First-principles data

We ran LC-ωPBE-D3(BJ)/SMD//B3LYP-D4 on the oxidation of the Si-Si bond in the SiH(OSiH$_3$)(SiH$_3$)-SiH$_3$ cluster (a model for the native oxide of silicon) by H$_2$O$_2$ in the presence of NH$_3$ in aqueous medium (multi-step oxidation pathway, 3 extra explicit waters, 1 mol L⁻¹ pre-associated etchant) (remark: this method missed its lab check; the change with temperature is unreliable) and found that its log10 of the Eyring rate constant per bond (s⁻¹) at 80 °C and 1 M preassociated etchant is 1.1.
We ran ωB97M-V/C-PCM//B3LYP-D4 on Si-H bond scission in Si(SiH$_3$)$_2$F-H by OH⁻ and N(CH$_3$)$_4$⁺ in aqueous solution (model of silicon) (associative route in 1 M pre-associated etchant with 3 extra explicit solvent waters) (remark: this method missed its lab check; the change with temperature is unreliable) and found that its log10 of the Eyring rate constant per bond (s⁻¹) at 80 °C and 1 M preassociated etchant is 6.3.
We ran LC-ωPBE-D3(BJ)/SMD//B3LYP-D4 on HCl-assisted H$_2$O$_2$ oxidation of the Si–H bond in Si(SiH$_3$)(OH)$_2$-H in water (Si cluster model) (multi-step oxidation pathway, 3 extra explicit waters, 1 mol L⁻¹ pre-associated etchant) (remark: this method missed its lab check; the change with temperature is unreliable) and found that its log10 of the Eyring rate constant per bond (s⁻¹) at 80 °C and 1 M preassociated etchant is -6.6.
When hydrolysis of the Zr–O bond in the ZrO$_2$ cluster model Zr(OH)$_3$-OZr(OH)$_3$ by H2O in aqueous solution (extra explicit H2O: 3, medium: pure water, reaction: hydrolysis) is calculated with PBE0-D3(BJ)/SMD//B3LYP-D4 (remark: this method missed its lab check; the change with temperature is unreliable; the metal has fewer neighbors than in many solids, so may react far more easily than its film; the metal may hold too few waters; ωB97M-V's barriers on metals are below measured ones; forms with a further bridge, which can be much lower, were left out), the log10 k (Eyring, per bond, k in s⁻¹, 80 °C, pure water) is 5.9 and the log10 k (Eyring, per bond, k in s⁻¹, 160 °C, pure water) is 7.0.
We ran LC-ωPBE-D3(BJ)/SMD//B3LYP-D4 on the aqueous cleavage of the Si-N bond of Si(OSi(OH)3)(OH)2-NHSiH3 (a cluster model of nitride with silica on it) by OH⁻ with N(CH3)4⁺ (associative route in 1 M pre-associated etchant with 3 extra explicit solvent waters) (remark: this method missed its lab check; the change with temperature is unreliable; ωB97M-V's Si-N barriers are far below those from measured etch rates) and found that its log10 of the Eyring rate constant per bond (s⁻¹) at 80 °C and 1 M preassociated etchant is 5.2.
When Si-H oxidation in Si(SiH$_3$)$_2$(OH)-H by H$_2$O$_2$ with F⁻ in water (Si cluster model) (multi-step oxidation pathway, 3 extra explicit waters, 1 mol L⁻¹ pre-associated etchant) is calculated with DLPNO-CCSD(T)/CBS//B3LYP-D4 plus ωB97M-V/SMD solvation (remark: this method missed its lab check; the change with temperature is unreliable), the log10 of the Eyring rate constant per bond (s⁻¹) at 80 °C and 1 M preassociated etchant is -1.5.
We ran LC-ωPBE-D3(BJ)/SMD//B3LYP-D4 on aqueous-phase scission of the silicon–germanium bond in Si(OH)$_3$-Ge(GeH$_3$)$_3$ (a molecular model for SiGe) by the OH⁻ ion (3 added explicit waters, c(etchant) = 1 mol/L, along the associative path) (remark: this method missed its lab check; the change with temperature is unreliable; ωB97M-V's barriers for Ge and SiGe are far above those from measured etch rates) and found that its log10 of the per-bond transition state theory rate in s⁻¹ at 80 °C in 1 M etchant is 4.8.
We ran PBE0-D3(BJ)/SMD//B3LYP-D4 on aqueous-phase scission of the silicon–germanium bond in Si(GeH$_3$)(OH)F-GeH$_3$ (a molecular model for SiGe) by the F⁻ ion (3 added explicit waters, c(etchant) = 1 mol/L, along the associative path) (remark: this method missed its lab check; the change with temperature is unreliable; ωB97M-V's barriers for Ge and SiGe are far above those from measured etch rates) and found that its log10 of the per-bond transition state theory rate in s⁻¹ at 80 °C in 1 M etchant is 6.3.
We ran LC-ωPBE-D3(BJ)/SMD//B3LYP-D4 on the aqueous-phase scission of the Si-O linkage by F⁻ in the Si(CH$_3$)(OH)$_2$-OSiH$_3$ cluster representing a low-κ organosilicate dielectric (no further explicit waters, etchant at 1 mol/L, associative path) (remark: this method missed its lab check; the change with temperature is unreliable; with so few waters the barrier may be far off) and found that its log10 of the per-bond transition state theory rate in s⁻¹ at 80 °C in 1 M etchant is 6.5.
When wet-chemical oxidation of the Ge-Ge bond in the germanium model cluster Ge(OH)$_3$-GeH$_3$ by aqueous H$_2$O$_2$ containing NH$_3$ (multi-step oxidation pathway, 3 extra explicit waters, 1 mol L⁻¹ pre-associated etchant) is calculated with r2SCAN-D4/SMD//B3LYP-D4 (remark: this method missed its lab check; the change with temperature is unreliable; ωB97M-V's barriers for Ge and SiGe are far above those from measured etch rates), the log10 of the Eyring rate constant per bond (s⁻¹) at 80 °C and 1 M preassociated etchant is 4.2.
When the breaking of the Si-N bond by H$_2$F$_3$⁻(aq) in SiN_x modeled as the cluster SiH(OH)$_2$-NHSiH$_3$ (3 added explicit waters, c(etchant) = 1 mol/L, along the associative path) is calculated with r2SCAN-D4/SMD//B3LYP-D4 (remark: this method missed its lab check; the change with temperature is unreliable; ωB97M-V's Si-N barriers are far below those from measured etch rates), the log10 of the per-bond transition state theory rate in s⁻¹ at 80 °C in 1 M etchant is 5.6.
We ran ωB97M-V/C-PCM//B3LYP-D4 on Ge–O scission by HF$_2$⁻(aq) in the Ge(OH)$_3$-OSiH$_3$ cluster representing the oxide of SiGe (2 added explicit waters, c(etchant) = 1 mol/L, along the associative path) (remark: this method missed its lab check; the change with temperature is unreliable) and found that its log10 of the per-bond transition state theory rate in s⁻¹ at 80 °C in 1 M etchant is 6.6.
We ran PBE0-D3(BJ)/SMD//B3LYP-D4 on HF-assisted H$_2$O$_2$ oxidation of the Si–H bond in SiH$_2$(SiH$_3$)-H in water (Si cluster model) (multi-step oxidation pathway, 3 extra explicit waters, 1 mol L⁻¹ pre-associated etchant) (remark: this method missed its lab check; the change with temperature is unreliable) and found that its log10 of the Eyring rate constant per bond (s⁻¹) at 80 °C and 1 M preassociated etchant is -7.5.
We ran r2SCAN-D4/SMD//B3LYP-D4 on the aqueous cleavage of the Si-N bond of Si(NHSiH3)F2-NHSiH3 (a cluster model of silicon nitride) by HO2⁻ (keeping its O-O bond) (3 further explicit waters, etchant at 1 mol/L, associative path) (remark: this method missed its lab check; the change with temperature is unreliable; ωB97M-V's Si-N barriers are far below those from measured etch rates) and found that its log10 of the per-bond transition state theory rate in s⁻¹ at 80 °C in 1 M etchant is 6.6.
When the aqueous cleavage of the Si-H bond of SiH3-H by F⁻ with NH4⁺ (associative route in 1 M pre-associated etchant with 3 extra explicit solvent waters) is calculated with ωB97M-V/C-PCM//B3LYP-D4 (remark: this method missed its lab check; the change with temperature is unreliable), the log10 of the Eyring rate constant per bond (s⁻¹) at 80 °C and 1 M preassociated etchant is -0.7.
When H$_3$O⁺-assisted hydrolysis of Si(OH)F$_2$–OSiH$_3$ (a cluster mimicking SiO$_2$) at the Si–O bond in water (associative path, 1 extra explicit water, 1 M etchant) is calculated with LC-ωPBE-D3(BJ)/SMD//B3LYP-D4 (remark: this method missed its lab check; the change with temperature is unreliable; with so few waters the barrier may be far off), the log10 of the per-bond transition state theory rate in s⁻¹ at 80 °C in 1 M etchant is -3.8 and the log10 of the per-bond transition state theory rate in s⁻¹ at 160 °C in 1 M etchant is -2.3.
When the aqueous cleavage of the Si-O bond of Si(OH)F2-OSi(OH)3 (a cluster model of SiO2) by H2F3⁻ (3 further explicit waters, etchant at 1 mol/L, associative path) is calculated with r2SCAN-D4/SMD//B3LYP-D4 (remark: this method missed its lab check; the change with temperature is unreliable), the log10 of the per-bond transition state theory rate in s⁻¹ at 80 °C in 1 M etchant is 9.1.
We ran r2SCAN-D4/SMD//B3LYP-D4 on HF attack on a Cd(OH)(H$_2$O)$_2$-SeH cluster representing CdSe with Cd–Se bond rupture in aqueous medium (3 additional explicit waters, etchant concentration 1 mol/L, via initial coordination of the entering group to the metal) (remark: this method missed its lab check; the change with temperature is unreliable; the metal has fewer neighbors than in many solids, so may react far more easily than its film; the metal may hold too few waters; ωB97M-V's barriers on metals are below measured ones) and found that its log10 of the per-bond transition state theory rate in s⁻¹ at 80 °C in 1 M etchant is 3.6.
When HBr attack on a Zn(OH)(H$_2$O)$_2$-SeH cluster representing ZnSe with Zn–Se bond rupture in aqueous medium (1 M pre-complexed etchant, +3 explicit H2O, new metal-ligand bond forms first) is calculated with PBE0-D3(BJ)/SMD//B3LYP-D4 (remark: this method missed its lab check; the change with temperature is unreliable; the metal has fewer neighbors than in many solids, so may react far more easily than its film; the metal may hold too few waters; ωB97M-V's barriers on metals are below measured ones), the log10 of the Eyring rate constant per bond (s⁻¹) at 80 °C and 1 M preassociated etchant is 4.0.
We ran PBE0-D3(BJ)/SMD//B3LYP-D4 on the aqueous cleavage of the Sn-O bond of Sn(OH)F2-OSn(OH)3 (a cluster model of SnO2) by HF2⁻ (3 further explicit waters, etchant at 1 mol/L, a path on which the metal first binds the new group) (remark: this method missed its lab check; the change with temperature is unreliable; the metal has fewer neighbors than in many solids, so may react far more easily than its film; the metal may hold too few waters; ωB97M-V's barriers on metals are below measured ones; forms with a further bridge, which can be much lower, were left out) and found that its log10 of the per-bond transition state theory rate in s⁻¹ at 80 °C in 1 M etchant is 0.1.
We ran PBE0-D3(BJ)/SMD//B3LYP-D4 on the aqueous oxidation of the SiF-Si back bond at a corner site of an H-capped Si10 cluster modelling silicon (111), by H$_2$O$_2$ with HCl (multi-step oxidation pathway, 3 extra explicit waters, 1 mol L⁻¹ pre-associated etchant) (remark: this method missed its lab check; the change with temperature is unreliable) and found that its log10 of the Eyring rate constant per bond (s⁻¹) at 80 °C and 1 M preassociated etchant is -2.3.
We ran r2SCAN-D4/SMD//B3LYP-D4 on the aqueous Si(OH)$_3$-OSi(OSiH$_3$)$_3$ + HF + H$_3$O⁺ reaction (Si–O cleavage, SiO$_2$ cluster model) (associative route in 1 M pre-associated etchant with 3 extra explicit solvent waters) (remark: this method missed its lab check; the change with temperature is unreliable) and found that its log10 of the Eyring rate constant per bond (s⁻¹) at 80 °C and 1 M preassociated etchant is 2.3.
When the aqueous cleavage of the Si-Si bond of SiH2-Si on an edge of a ten-atom cage cut from silicon and capped with H, as on a (100) face (a cluster model of silicon) by acid hydrolysis with H3O⁺ (direct reaction in 1 M etchant without forming an adduct, 3 extra explicit solvent waters) is calculated with PBE0-D3(BJ)/SMD//B3LYP-D4 (remark: this method missed its lab check; the change with temperature is unreliable; probably too high, as the hydronium must stay beside the bond), the log10 of the per-bond transition state theory rate in s⁻¹ at 80 °C in 1 M etchant is -14.0 and the log10 of the per-bond transition state theory rate in s⁻¹ at 160 °C in 1 M etchant is -10.8.
When OH⁻-mediated Ge–Si bond breaking with N(CH$_3$)$_4$⁺ participation in the SiGe model compound GeH(OH)$_2$-SiH$_3$ in water (associative route in 1 M pre-associated etchant with 3 extra explicit solvent waters) is calculated with LC-ωPBE-D3(BJ)/SMD//B3LYP-D4 (remark: this method missed its lab check; the change with temperature is unreliable; ωB97M-V's barriers for Ge and SiGe are far above those from measured etch rates), the log10 of the Eyring rate constant per bond (s⁻¹) at 80 °C and 1 M preassociated etchant is -1.7.
When the Si–N bond-breaking reaction of Si(NH$_2$)(OH)$_2$-NH$_2$ (a cluster representing silicon nitride) with HF and H$_3$PO$_4$ in water (associative route in 1 M pre-associated etchant with 3 extra explicit solvent waters) is calculated with LC-ωPBE-D3(BJ)/SMD//B3LYP-D4 (remark: this method missed its lab check; the change with temperature is unreliable; ωB97M-V's Si-N barriers are far below those from measured etch rates), the log10 of the Eyring rate constant per bond (s⁻¹) at 80 °C and 1 M preassociated etchant is 2.4 and the log10 of the Eyring rate constant per bond (s⁻¹) at 160 °C and 1 M preassociated etchant is 4.5.
When Si-Ge bond oxidation of the SiGe model cluster Si(GeH$_3$)$_3$-GeH$_3$ by aqueous peroxyacetic acid/HF (3 more explicit waters, c(etchant) = 1 mol/L, etchant preassembled, oxidation in one step) is calculated with ωB97M-V/C-PCM//B3LYP-D4 (remark: this method missed its lab check; the change with temperature is unreliable; ωB97M-V's barriers for Ge and SiGe are far above those from measured etch rates), the log10 of the Eyring rate constant per bond (s⁻¹) at 80 °C and 1 M preassociated etchant is -7.8.
We ran PBE0-D3(BJ)/SMD//B3LYP-D4 on the aqueous cleavage of the Si-N bond of Si(SiH3)2(NH2)-NHSiH3 (a cluster model of silicon-rich nitride) by F⁻ (3 added explicit waters, c(etchant) = 1 mol/L, along the associative path) (remark: this method missed its lab check; the change with temperature is unreliable; rough, as its top isn't a saddle; ωB97M-V's Si-N barriers are far below those from measured etch rates) and found that its log10 of the per-bond transition state theory rate in s⁻¹ at 80 °C in 1 M etchant is -1.1.
We ran DLPNO-CCSD(T)/CBS//B3LYP-D4 plus ωB97M-V/SMD solvation on aqueous-phase scission of the silicon–oxygen bond in Si(OH)$_2$F-OSiH$_3$ (a molecular model for SiO$_2$) by the F⁻ ion (associative path, 1 extra explicit water, 1 M etchant) (remark: this method missed its lab check; the change with temperature is unreliable; with so few waters the barrier may be far off) and found that its log10 of the per-bond transition state theory rate in s⁻¹ at 80 °C in 1 M etchant is 3.3.
When the attack of H$_3$PO$_4$ on SiF$_3$-OHf(OH)$_3$ (a cluster representing hafnium silicate) that breaks the Si–O bond in water (3 added explicit waters, c(etchant) = 1 mol/L, along the associative path) is calculated with PBE0-D3(BJ)/SMD//B3LYP-D4 (remark: this method missed its lab check; the change with temperature is unreliable; the metal has fewer neighbors than in many solids, so may react far more easily than its film; the metal may hold too few waters; forms with a further bridge, which can be much lower, were left out), the log10 of the per-bond transition state theory rate in s⁻¹ at 80 °C in 1 M etchant is 4.1 and the log10 of the per-bond transition state theory rate in s⁻¹ at 160 °C in 1 M etchant is 5.9.
We ran ωB97M-V/C-PCM//B3LYP-D4 on the aqueous cleavage of the Si-O bond of Si(OH)3-OAs(OH)2 (a cluster model of arsenic-doped oxide) by OH⁻ with N(CH3)4⁺ (3 further explicit waters, etchant at 1 mol/L, its parts already together, associative path) (remark: this method missed its lab check; the change with temperature is unreliable) and found that its log10 of the Eyring rate constant per bond (s⁻¹) at 80 °C and 1 M preassociated etchant is 4.1.
We ran r2SCAN-D4/SMD//B3LYP-D4 on the aqueous-phase hydrolysis of the Si-O linkage by H$_3$O⁺ in the Si(CH$_3$)(OH)$_2$-OSiH$_3$ cluster representing a low-κ organosilicate dielectric (6 added explicit waters, c(etchant) = 1 mol/L, along the associative path) (remark: this method missed its lab check; the change with temperature is unreliable; probably too high, as the hydronium must stay beside the bond) and found that its log10 of the per-bond transition state theory rate in s⁻¹ at 80 °C in 1 M etchant is 0.1 and its log10 of the per-bond transition state theory rate in s⁻¹ at 160 °C in 1 M etchant is 0.8.
When aqueous-phase scission of the zirconium–oxygen bond in ZrF$_3$-OZr(OH)$_3$ (a molecular model for ZrO$_2$) by the HF$_2$⁻ ion (3 additional explicit waters, etchant concentration 1 mol/L, via initial coordination of the entering group to the metal) is calculated with ωB97M-V/C-PCM//B3LYP-D4 (remark: this method missed its lab check; the change with temperature is unreliable; the metal has fewer neighbors than in many solids, so may react far more easily than its film; the metal may hold too few waters; ωB97M-V's barriers on metals are below measured ones; forms with a further bridge, which can be much lower, were left out), the log10 of the per-bond transition state theory rate in s⁻¹ at 80 °C in 1 M etchant is 5.9.